Simulation summary

Calculations on SmTaO4 (P2/c) (at 600 K) with r2SCAN meta-GGA yield a median MFP of heat-carrying phonons of 14 nm, a median group velocity of heat-carrying phonons of 2.8 km/s and a τ_median of heat-conducting phonons of 4.5 ps.
With r2SCAN meta-GGA, we obtain for Cu₂HgO₄ (I4₁/a, no. 88) a wavenumber of the most intense infrared band of 656 1/cm, an integrated intensity of the strongest infrared absorption band of 884 km/mol, a total IR intensity of 2281 km/mol and a largest ωLO among the polar modes of 686 1/cm.
Calculations on LaScGe₂O₇ (C2, no. 5) (600 K) with r2SCAN meta-GGA yield an a-axis κph within one 100 nm crystallite of 2.0 W/m·K, a b-axis lattice thermal conductivity of a single 100 nm grain of 1.4 W/m·K and a c-axis lattice thermal conductivity of a single 100 nm grain of 2.0 W/m·K.
With r2SCAN meta-GGA, we obtain for Aurivillius-phase Bi₂W₂O₉ (Pbcn, no. 60) (600 K) an a-axis κph within one 100 nm crystallite of 1.0 W/m·K, a b-axis lattice thermal conductivity of a single 100 nm grain of 1.6 W/m·K and a c-axis lattice thermal conductivity of a single 100 nm grain of 1.8 W/m·K.